Calculations on a neutral chlorine vacancy in rhombohedral K$_{3}$InCl$_{6}$ (space group R$\bar{3}$) (30-atom cell, μ$_{i}$ = μ$_{i}$(pure element)) with GGA-PBEsol yield an E$_{form}$ of 2.88 eV.

Calculations on the (001) surface of Co4Ni5 (space group I4/mmm) (6.9 Å film) with HISS (remark: doubtful: the run may have ended in a false, metastable or unconverged electronic or spin state) yield an E$_{vac}$ − E$_{F}$ of 3.96 eV.

With rev-vdW-DF2, we obtain for monoclinic Pb$_{2}$Sn$_{2}$Te$_{3}$Se (space group Cm) an average volume per atom of 31.9 Å³ per atom.

With GGA-PBEsol, we obtain for substitutional gold on the nickel site in tetragonal NiCo$_{2}$O$_{4}$ (space group I4$_{1}$/amd) (sublattice concentration 1/4) a substitutional energy of 2.64 eV.

With PET-OMat-S (machine-learned potential), we obtain for substitutional vanadium on the tin site in orthorhombic Ag$_{2}$HgSnS$_{4}$ (space group Pmn2$_{1}$) (sublattice concentration 1/4) a substitutional energy of -0.93 eV.

With AM05, we obtain for zirconium on a lattice site in cubic Co (space group Fm$\bar{3}$m) (sublattice concentration 1/27) a D(E) averaged from about 0.4 eV below to about 0.4 eV above E$_{F}$ of 1.164 states/eV per atom, a DOS spin polarization near E$_{F}$ of -60.34 % and a largest local magnetic moment (spin contribution) of 1.627 μB.

Calculations on monoclinic Ba$_{2}$Ca$_{7}$Se$_{3}$Te$_{6}$ (space group Cm) with rev-vdW-DF2 (remark: doubtful) yield a CBM effective mass of 0.33 mₑ.

With optB88-vdW, we obtain for neutral mercury on the thallium site in monoclinic Tl$_{2}$Hg$_{3}$Se$_{4}$ (space group C2/c) (36-atom cell, μ$_{i}$ = μ$_{i}$(pure element)) (remark: doubtful: it includes the strain energy of another functional's geometry) an E$_{form}$ of 1.32 eV.